Simulation summary

AlB2N3 [C2/m], at 2 GPa | r2SCAN+rVV10 | lattice parameter along the a axis 13.20 angstrom | cell parameter along the b axis 2.653 angstrom | cell parameter along the c axis 7.917 angstrom | density 2.555 g cm⁻³ | average nearest-neighbor distance 1.484 angstrom | shortest bond length from B to its first coordination sphere 1.405 angstrom
Ta3VO10 [Amm2], on the lattice of Ta3NbO10 | GGA-PBE | calculated direct band gap 1.687 eV
Ti2TaNi2PdGe3 [#38], -0.75% biaxial strain in the (001) plane | GGA-PBE | calculated electronic band gap 0.00 eV
CdSnSSe [Pmm2] | GGA-PBE (remark: doubtful) | mean carrier speed at the Fermi energy 6.237 10⁵ m/s